Calculated properties

Nb4WAl (C2/m, monoclinic) by r2SCAN -> mean distance from Nb to its 8 nearest neighbours 2.837 Å
ordered PbS0.75Se0.25 (R-3m, rhombohedral), neutral S vacancy defect (VS) (site 2 of 2), 32-atom cell by r2SCAN -> mean outward shift of the defect site's first shell of neighbours -0.068 Å, largest shift of a host atom 0.077 Å
Ni8SnAs2 (P-1, triclinic) by PBEsol -> elastic Debye temperature 329.2 K
NdIrP (I41md, tetragonal) by r2SCAN -> volume 20 Å³/atom
(100)-oriented InGa2As2Sb surface (Imm2, orthorhombic), 6.3 Å film by HSE06 -> calculated band gap 0.7 eV
HfZr4NbN6 (P3m1, trigonal) by r2SCAN+SOC -> density of states within about 0.4 eV of the Fermi level 0.332 states/eV per atom
MgY2Rh3 (P-3m1, trigonal) by r2SCAN -> lattice constant a 4.691 Å, lattice constant c 11.50 Å, density 7.739 g/cm³, mean distance to the nearest neighbour 2.810 Å, shortest distance between two atoms 2.760 Å
(001)-oriented BaMgAg surface (Pnma, orthorhombic), 17.9 Å film by HSE12s (remark: doubtful: it includes the strain energy of another functional's geometry) -> surface energy 0.5 J/m2